PBEsol+D3(BJ) predicts that substitutional iodine on the chlorine site (I_{Cl}) (10-fold site) in ordered Ba₀.₅Sr₀.₅Cl₂ (R3̄m) (1 out of 16) has a substitution energy E_sub of 1.21 eV.
r2SCAN meta-GGA predicts that substitutional iron on the rhodium site (Fe_{Rh}) in HfZrMoRh (F4̄3m) (1 out of 8) has a substitution energy E_sub of 1.87 eV.
MACE-MPA-0+D3(BJ) (machine-learned potential) predicts that substitutional indium on the germanium site (In_{Ge}) (next to 6 Se) in ordered Sn₀.₅Ge₀.₅S₀.₂₅Se₁.₇₅ (P1) (1 out of 4) has a substitution energy E_sub of -0.40 eV.
LAK gives substitutional germanium on the antimony site (Ge_{Sb}) (next to 3 S and 3 Te) in Sb₂S₂Te (R3m) (1 out of 14) (remark: doubtful: it includes the strain energy of another functional's geometry) a substitution energy E_sub of -1.04 eV.
HSE06 hybrid DFT gives B substituting for C in Ta3ZnC2 (P63/mmc) (1 in 16) a substitution energy E_sub of 0.07 eV.
DFT (PBEsol) gives substitutional germanium on the arsenic site (Ge_{As}) (site 2 of 3) in La₂MnCo₃As₄ (P4̄m2) (1 out of 16) (remark: not the ground state) a substitution energy E_sub of 0.37 eV.
PET-MAD-S 1.6 (machine-learned potential) gives substitutional magnesium on the aluminum site (Mg_{Al}) in In₂AlSb₃ (Cmc2₁) (1 out of 4) a substitution energy E_sub of -0.88 eV.
HSE06 hybrid DFT gives substitutional germanium on the phosphorus site (Ge_{P}) in ordered ZnSn₀.₅Si₀.₅P₂ (I4̄) (1 out of 16) (remark: doubtful: it includes the strain energy of another functional's geometry) a substitution energy E_sub of 1.79 eV.